Computed values

MgMn3(P2O7)2 (P21/c); r2SCAN+U; electrons per atom (filled shells, Mn 3d) 5.2; band centre from the valence band top (filled shells, Mn 3d) -2.17 eV; electrons per atom (filled shells, P 3p) 1.1; band centre from the valence band top (filled shells, P 3p) -6.53 eV; electrons per atom (filled shells, O 2p) 5.1; band centre from the valence band top (filled shells, O 2p) -4.19 eV
NiRu4Ir5 (P4/mmm); r²SCAN; colour CIELAB (L*) 89; colour CIELAB (a*) 0.00; colour CIELAB (b*) 0.00; colour CIELAB (C*) 0.00
arsenic monosulfide (Pbcn, orthorhombic); r2SCAN+rVV10; nearest neighbours (As–S) 2.25 Å
TiK2PoS2 (Cmcm, orthorhombic); r2SCAN+rVV10; calculated least direct gap with spin-orbit coupling 0.51 eV
HfHg3O2F6 (R-3m, rhombohedral); HSE06; calculated band gap 2.45 eV
La2AsH3 (C2/m, monoclinic); HSE06; calculated least direct gap 1.74 eV; calculated band gap with spin-orbit coupling 1.42 eV
VCrCoIr (Pmmm); r²SCAN; unscreened plasma energy of free electrons 4.14 eV; least unscreened plasma energy over polarisations 2.90 eV; lowest plasmon 12.57 eV; sunlight absorbed by an opaque piece 36 %; daylight through a 10 nm film 12 %; width of hyperbolic range 0.00 eV
Y-Rh-Ga compound YRh6Ga5 (Cmmm, orthorhombic); r²SCAN; shear modulus 53.1 GPa; Young's modulus 145 GPa; Poisson ratio 0.37; density 10.1 g/cm³; hydrostatic bulk modulus 184 GPa; universal anisotropy index 2.6
nickel ruthenium phosphide NiRu3P2 (Pmc21, orthorhombic); r²SCAN; resistivity times mean free path along worst axis 22.2 ×10⁻¹⁶ Ω m²
Mg-Pd-Cu compound MgPd3Cu2 (P-3m1, trigonal); r²SCAN; bulk modulus 148 GPa
Pt-Zn compound Pt4Zn (I4/m, tetragonal); r²SCAN; electrons per atom (filled shells, Pt 5d) 9.1; band centre from the Fermi level (filled shells, Pt 5d) -3.41 eV; electrons per atom (filled shells, Zn 3d) 10; band centre from the Fermi level (filled shells, Zn 3d) -7.36 eV
C2H6CsF2Ga (C2/c, monoclinic); r2SCAN+rVV10; energy above hull 54 meV/atom; cohesive energy 3.89 eV/atom; density 2.88 g/cm³
Cm6TeO12 (R-3, rhombohedral); r²SCAN; gap slope with pressure -4.5 meV/GPa; calculated gap slope with log volume 0.63 eV; calculated least direct gap slope with log volume 0.55 eV; log moment slope with log volume 0.06; hydrostatic bulk modulus 139 GPa
Y5SiS5 (C2/m, monoclinic); r²SCAN; electrons per atom (filled shells, Y 4d) 1.9; electrons per atom (filled shells, Si 3p) 3.3; band centre from the Fermi level (filled shells, Si 3p) -1.93 eV; electrons per atom (filled shells, S 3p) 4.7; band centre from the Fermi level (filled shells, S 3p) -4.27 eV
SbOF3 (Cmcm, orthorhombic); r2SCAN+rVV10; hole mass (along c) 0.84 m_e; hole mass (along b) 3.9 m_e
Ru2Y2Si2C (C2/m, monoclinic); r²SCAN; nearest neighbours (Ru–C) 1.88 Å; nearest neighbours (Ru–Si) 2.37 Å; nearest neighbours (Y–C) 2.63 Å